Computed values

Calculations on HgGa4As4S (Cm) with r2SCAN+rVV10 yield a net magnetic moment μ of 0.00 μB per atom.

With r2SCAN meta-GGA, we obtain for Rb$_3$Hg$_2$Cl$_2$F$_5$ (I4/mmm) a net magnetic moment μ of 0.00 μB per atom.

Calculations on Ba$_3$Pb$_2$(BO$_3$)$_3$Br (C222$_1$) with r2SCAN meta-GGA yield a net magnetic moment μ of 0.00 μB per atom.

With r2SCAN+rVV10, we obtain for Li$_6$Ag$_2$Sn (P-3m1) a net magnetic moment μ of 0.00 μB per atom.

Calculations on SrPd$_2$Al$_5$ (Immm) with r2SCAN meta-GGA yield a net magnetic moment μ of 0.00 μB per atom.

With r2SCAN+rVV10, we obtain for TbGeBi (Cmcm) (remark: 4f moments left out) a net magnetic moment μ of 0.00 μB per atom.

Calculations on K$_2$HfBr$_6$ (P2$_1$/c) with r2SCAN+rVV10 yield a net magnetic moment μ of 0.00 μB per atom.

Calculations on GaAl$_2$Sb$_3$ (Cc) with r2SCAN meta-GGA yield a net magnetic moment μ of 0.00 μB per atom.

With r2SCAN+rVV10, we obtain for Hg2CdO2(SO4) (P-1) a net magnetic moment μ of 0.00 μB per atom.

Calculations on wolframite-type MnMoO$_4$ with r2SCANh yield a net magnetic moment μ of 0.00 μB per atom.

Calculations on DyCu4Be (P-6m2) with r2SCAN meta-GGA (remark: 4f moments left out) yield a net magnetic moment μ of 0.00 μB per atom.

With DFT (PBEsol), we obtain for spinel CuTi$_2$S$_4$ a net magnetic moment μ of 0.00 μB per atom.

Calculations on Zr$_{15}$NiSi$_{16}$ (Cm) with r2SCAN meta-GGA yield a net magnetic moment μ of 0.00 μB per atom.

With r2SCAN meta-GGA, we obtain for NdGaO3 (Pnma) (remark: 4f moments left out) a net magnetic moment μ of 0.00 μB per atom.

With r2SCAN+rVV10, we obtain for Ag$_3$ZnAl$_2$ (Pmmn) a net magnetic moment μ of 0.00 μB per atom.

With HSE06 hybrid DFT, we obtain for zircon-type YPO$_4$ a net magnetic moment μ of 0.00 μB per atom.

Calculations on CsCl-type LaIn with r2SCAN meta-GGA yield a net magnetic moment μ of 0.00 μB per atom.

Calculations on SnBrCl (Pnma) with r2SCAN+rVV10 yield a net magnetic moment μ of 0.00 μB per atom.

Calculations on La$_2$FeN$_3$ (Immm) with r2SCAN+rVV10 yield a net magnetic moment μ of 0.00 μB per atom.

Calculations on Sr$_2$ThO$_4$ (Pbam) with r2SCAN meta-GGA yield a net magnetic moment μ of 0.00 μB per atom.

Experiment gives GdCo12B6 (R-3m) a saturation moment per atom of 0.0789 μB (SrNi12B6 type, 77 K). Calculations on GdCo$_{12}$B$_6$ (R-3m) with r2SCAN meta-GGA yield a net magnetic moment μ of 0.13 μB per atom.

With r2SCAN+rVV10, we obtain for KSnTe$_2$ (I4/mcm) a net magnetic moment μ of 0.00 μB per atom.

With r2SCAN meta-GGA, we obtain for Ti$_2$ON$_2$ (P1) a net magnetic moment μ of 0.00 μB per atom.

Calculations on Ca2Fe7O11 (C2/m) with r2SCAN+U yield a net magnetic moment μ of 0.00 μB per atom.

Calculations on Ti3CuO (Cmcm) with r2SCAN meta-GGA yield a net magnetic moment μ of 0.00 μB per atom.

Calculations on Zr$_7$Mo(P$_2$O$_7$)$_8$ (P-1) with PBE0 (remark: the magnetic order is undecided) yield a net magnetic moment μ of 0.03 μB per atom.

With HSE06+D3, we obtain for Ag$_3$InAl$_2$Se$_6$ (I-4) a net magnetic moment μ of 0.00 μB per atom.

Calculations on MgCd$_4$O$_5$ (P3m1) with r2SCAN+rVV10 yield a net magnetic moment μ of 0.00 μB per atom.

Calculations on Hg3Zn2TeS4 (Imm2) with r2SCAN+rVV10 yield a net magnetic moment μ of 0.00 μB per atom.

Calculations on Mg$_3$Ni$_4$Si$_4$ (Immm) with r2SCAN meta-GGA yield a net magnetic moment μ of 0.00 μB per atom.

With r2SCAN+rVV10, we obtain for Co$_3$Pd$_5$ (Cmmm) a net magnetic moment μ of 0.96 μB per atom.

Calculations on MgInGaO$_4$ (Imma) with HSE06 hybrid DFT yield a net magnetic moment μ of 0.00 μB per atom.